First-principles data

When monoclinic InBiTe₃ (space group P2₁/m) is calculated with BLYP+D3, the calculated energy gap is 0.29 eV. We ran HISS on La2MgZnN (space group P4/mmm) (at 3 GPa) and found that its calculated energy gap is 0.00 eV.